First-principles data

formula	symmetry	case	method	result
scheelite-type MoBaO$_{4}$	I4$_{1}$/a	under uniaxial strain of +1.5% in the [100] direction	r2SCAN	hole effective mass (harmonic mean over directions) 3.177 m_e; strain energy 0.538 meV atom⁻¹; stress along the uniaxial loading direction (positive for tension) 0.773 GPa
ScMgS$_{2}$	R$\bar{3}$m	-	PBEsol	compression modulus 91 GPa
Pt5O8	F-43m	-	PBEsol	average volume per atom 13.3 Å3/atom
Ni$_{2}$La$_{3}$CaSi$_{2}$	P1	constrained to the CaLa$_{3}$Pt$_{2}$Si$_{2}$ lattice	r2SCAN	theoretical E$_{gap}$ 0.00 eV